First-principles data

EuZnGe (No. 194), (10-10) facet, a half-occupied layer of Eu termination above ZnGe by r²SCAN → surface energy 1.2 J m-2
hafnon (HfSiO4), nitrogen-hydrogen pair (N_O–H_i) by PBE0 → metastable (2+/+) defect level above the top of the valence band 1.58 eV, metastable (+/0) defect level above the top of the valence band 1.53 eV
Ca2(O2)F2 (No. 12), (11-1) facet, F termination above O by r²SCAN → position of filled surface states above the valence band edge 0.32 eV, isotropic part of the surface stress tensor (positive for tension) 1.7 N/m
B4C (No. 8), nitrogen dopant on a carbon site (N_C), site 2a at 0.57 0 0.92, in the growth that favours it most by r²SCAN with HSE06 band edges → defect formation energy with E_F halfway between the VBM and CBM 1.66 eV
rocksalt HfN (No. 225), dilute Mn impurity by r²SCAN (remark: it replaces Hf; with a chemical potential of -1.16 eV for the replaced atom) → impurity solution energy relative to its pure element 0.89 eV
C12H12CdI2N6 (No. 2) by r²SCAN+rVV10 → interlayer distance in the bulk crystal 7.80 Å, shortest interatomic distance between layers 2.46 Å
Tl4SiS4 (No. 9), bromine dopant on a sulfur site (Br_S), site 4a at 0.35 0.35 0.63 by DD-RSH-CAM → (+/-) defect level above the top of the valence band 2.03 eV, (+/-) defect level below the bottom of the conduction band 0.64 eV
ZnGaAlO4 (Imma) by r²SCAN → energy above hull (E_hull) 8 meV atom⁻¹, cohesive energy 5.20 eV atom⁻¹, D_calc 5.44 g/cc
HfSiGe (No. 63), random solid solution by r²SCAN → formation energy from the elements -0.5 eV atom⁻¹
ScGeTaO6 (P42nm), Sc and Ta on each other's sites, charge: 0 by r²SCAN → site-exchange energy for two neighboring atoms 0.31 eV
4H-SiC, carbon-hydrogen pair (C_Si–H_i) by HSE06 (remark: shallow levels aren't counted) → maximum stable charge 1 e, minimum stable defect charge q -1 e
zincblende ZnSe (No. 216), migration of the Ca_Zn–V_Zn pair, charge state -2 by r²SCAN (remark: The r2SCAN search in 128 sites also met a path whose top is at only about 1.3 eV) → energy barrier for three-dimensional migration 1.60 eV, highest saddle-point energy for solute jumps 0.25 eV
CaZrO3 (No. 148), (01-12) facet, O termination above O and Ca, from the bulk band edges by r²SCAN → electron affinity χ 0.5 eV
ZnTe (No. 216), chlorine-chlorine pair (Cl_Te–Cl_Te) by HSE06 (remark: the host may rearrange around Cl_Te–Cl_Te(0)) → net spin moment at charge 0 0 μB
Sr16Cu8O23 (No. 2), (1-10) facet, Sr8O8 termination above Cu8O7, from the bulk band edges by r²SCAN → electron affinity χ 1.4 eV
NiAs-type AuSn, dilute Ba impurity by r²SCAN (remark: it replaces Sn; with a chemical potential of -0.26 eV for the replaced atom) → impurity solution energy relative to its pure element -1.07 eV
MoxRu1−xS2 (x = 0.65) (No. 160), random solid solution by r²SCAN+rVV10 → site-averaged size of the atomic-sphere spin moment on molybdenum 0.10 μB, site-averaged size of the atomic-sphere spin moment on ruthenium 0.08 μB
orthorhombic BaZn2As2, (001) facet, Ba termination above As, from the bulk band edges by r²SCAN → electron affinity χ 2.5 eV
K2Si2O5 (Cc), O vacancy, site 4a at 0.4 0.08 0.22 by DD-RSH-CAM (remark: further charges may be stable) → (2+/0) defect level above the top of the valence band 5.22 eV, (2+/0) defect level below the bottom of the conduction band 3.86 eV
Mg2CdZnS4 (No. 121), indium dopant on a cadmium site (In_Cd), in the growth that favours it most by r²SCAN with HSE06 band edges (remark: further charges may be stable) → defect formation energy with E_F halfway between the VBM and CBM -0.25 eV
Rb2Gd4Cu4S9 (No. 12), (100) facet, a half-occupied layer of S termination above Rb by r²SCAN → surface energy 0.5 J m-2
Cr3PtN (P-4m2), (100) surface, ending in Cr2N over CrPt by r²SCAN → work function 4.0 eV
AuAlS2 (P63/mmc), (10-11) surface, ending in half a plane of Al over S, from the bulk band edges by r²SCAN → ionization potential (IP) 6.0 eV
Ga (No. 64), (001) facet, Ga termination above Ga by r²SCAN → surface energy 0.9 J m-2 [lab value: Ga (Cmce): mean surface energy 0.77 J/m² (293 K)]
Co3S4 (Fd-3m), (100) surface, ending in half a plane of Co over 2 S by r²SCAN → surface relaxation Δz of the outer Co atoms (relative to the slab center, outward positive) -1.90 Å
Si-I, zinc-carbon pair (Zn_Si–C_i) by r²SCAN (remark: Zn_Si–C_i(+1) can rearrange into a lower defect; Zn_Si–C_i(+1) has rearranged away from the named sites; the host may rearrange around Zn_Si–C_i(+1); Zn_Si–C_i(0) can rearrange into a lower defect; Zn_Si–C_i(0) has rearranged away from the named sites; the host may rearrange around Zn_Si–C_i(0); Zn_Si–C_i can rearrange into a lower defect) → (+/0) defect level above the top of the valence band -0.83 eV
cuprite (Cu2O), vacancy-hydrogen pair (V_O–H_i) by HSE06 (remark: the atom fills the vacancy) → metastable (+/0) defect level above the top of the valence band 1.32 eV, metastable (+/0) defect level below the bottom of the conduction band 0.71 eV
LuVxNi1−xO3 (x = 0.5) (No. 62), random solid solution by r²SCAN+U → site-averaged size of the atomic-sphere spin moment on nickel 1.66 μB, site-averaged size of the atomic-sphere spin moment on vanadium 0.82 μB
SbPS (No. 1) by r²SCAN+rVV10 → energy above hull (E_hull) 116 meV atom⁻¹, cohesive energy 3.20 eV atom⁻¹, D_calc 3.88 g/cc, formation energy with SOC -0.058 eV atom⁻¹
bixbyite In2O3 (No. 206), silicon-tungsten pair (Si_In–W_In) by HSE06 → binding energy of the complex (positive = bound) for Fermi level at the host's own trapped hole's level -0.05 eV, binding energy of the complex (positive = bound) for Fermi level in the middle of the gap -0.05 eV, binding energy of the complex (positive = bound) for Fermi level at the conduction band minimum -0.05 eV, binding energy of the complex (positive = bound) for neutral defects -0.05 eV
Ba3V2O8 (No. 166) by r²SCAN with HSE06 band edges (remark: only lower bounds) → n-type Fermi-level limit below the conduction band edge -0.10 eV
Pd4AgBi (No. 12), palladium vacancy migration, path: the easiest that leads in all three directions by r²SCAN on a learned potential's paths → energy barrier for 3D migration 1.03 eV